Simulation summary

* fcc Ag, +3% biaxial strain in the (111) plane: optB86b-vdW calculated energy gap 0.0 eV [expt.: unstrained Ag (Fm-3m): band gap 0 eV (a metal, no gap)]
* In4AlGaN4Sb2 (P1): MACE-MPA-0 (machine-learned potential) (remark: without LO-TO splitting) ω_max(Γ) 586 cm-1
* YCa2SbO6 (R3): DFT-r2SCAN (remark: without LO-TO splitting) ω_max(Γ) 725 cm-1
* GaAl2BN4 (I-42m), -1% biaxial strain in the (001) plane: DFT-r2SCAN mean atomic volume 9 Å³/atom
* zinc-blende ZnS (F-43m): DFT-HSE06 calculated energy gap 3.2 eV [expt.: band gap 3.7 eV (zincblende, 300 K)]
* ordered Hg0.5Zn0.5Se (P-4m2): DFT-PBEsol mean atomic volume 26 Å³/atom
* HfGaZn (Imma), on the lattice of HfGaAl: WC density of states within about 0.2 eV of the Fermi energy 0.574 states/eV per atom
* wurtzite CdS, -0.75% uniaxial strain along [1-100]: DFT-HSE06 average transverse strain 0.264 %